Crystal, Method, Remark, Result
P4̄m2 AlInP₂ (100) [zincblende (110)]/I4̄2d CdSnP₂ (110) heterostructure, r²SCAN+rVV10, not checked against measurements, valence band discontinuity ΔEv (positive if higher in AlInP₂) -0.33 eV; conduction band discontinuity ΔEc (positive if higher in AlInP₂) 0.64 eV
a-BO₀.₃₃N₀.₇₈/4H-SiC interface, r²SCAN with hybrid band edges, a learned potential made the glass; this method failed a lab check: barrier for electrons, conduction-band offset ΔEc (BO0.33N0.78 minus 4H-SiC) 2.566 eV
film of R3̄ Pd₂₀Te₇ (011̄2) on Pnma YScO₃ (001), r²SCAN+rVV10, this method failed a lab check: work of separation, work of separation (WoS) 1.19 J m-2
Pnna BiTaO₄ (010)/Fd3̄m CoAl₂O₄ (111) heterostructure, r²SCAN+rVV10 with HSE06 band edges, -, valence band discontinuity ΔEv (positive if higher in BiTaO₄) -0.96 eV; conduction band discontinuity ΔEc (positive if higher in BiTaO₄) -1.84 eV